First-principles data

formula  space group  theory  volume-normalized absorption cross section of a small nanosphere in water (400–700 nm) [μm²/μm³]  volume-normalized absorption cross section of a small nanosphere in water (700–1350 nm) [μm²/μm³]
orthorhombic Ru2AlP  Cmcm  r2SCAN meta-GGA  14  5.5
rhombohedral La2Al3Ge  R-3m  r2SCAN meta-GGA  12  3.8
orthorhombic SmPd2Ge  Pnma  r2SCAN meta-GGA  16  4.6
Mg3WRh4  I4/mmm  r2SCAN meta-GGA  12  4.2
tetragonal BaAg2Sn2  P4/nmm  r2SCAN meta-GGA  25  7.0
monoclinic Th2MgRuTl  P2_1/m  r2SCAN meta-GGA  14  4.1
monoclinic Pt3Bi4  C2/m  r2SCAN meta-GGA  16  3.4
tetragonal Sr2Mg3GaSn4  P-4m2  r2SCAN meta-GGA  11  5.9
monoclinic YRuGa2  P2_1/m  r2SCAN meta-GGA  16  5.1
SrPt2InSi  P4/nmm  r2SCAN meta-GGA  29  5.8
tetragonal BiTh2N2  I4/mmm  r2SCAN meta-GGA  4.0  19
cubic ZrRuSb  F-43m  r2SCAN meta-GGA  5.6  8.2
tetragonal Mg4Ag3In  P4/mmm  r2SCAN meta-GGA  8.7  2.7
tetragonal Ca3Pt2Au  P4/mmm  r2SCAN meta-GGA  31  3.9
monoclinic Cu2RhSe2S  C2/m  r2SCAN meta-GGA  21  5.6
monoclinic Y2Pt2Ga  C2/c  r2SCAN meta-GGA  23  5.0
Ti5Ta5P6  Amm2  r2SCAN meta-GGA  12  4.0
cubic Ba2HoReO6  Fm-3m  r2SCAN meta-GGA  0.27  9.6
Hf2AlC  R-3m  r2SCAN meta-GGA  13  6.0
rhombohedral RaAgF6  R-3m  r2SCAN meta-GGA  6.7  0.52
Ba2Ca2Ni3C5  C2/m  r2SCAN meta-GGA  19  7.5
hexagonal Mg4Al5  P6_3/mmc  r2SCAN meta-GGA  7.6  2.3
orthorhombic La2Pd8As  Amm2  r2SCAN meta-GGA  17  4.6
C14 TbOs2  -  r2SCAN meta-GGA  11  3.6